Task: estimate the r²SCAN on r²SCAN+rVV10 geometries result for an F atom (in F4S, which has no bond to the surface; bonded to S; one of 2 alike) of reacted SF6 (split into F4S (with no bond to the surface) and 2 × F (on Ti)) on TiN(111), with a full layer of NH in the places of the next N (coverage 1.08 per nm²) (remark: an idealized termination; other products may be lower).
Answer: Bader atomic charge q(F) in the electronic ground state -0.67 e and full span of initial-state F 1s XPS shifts within the set of like atoms (highest − lowest) 0.15 eV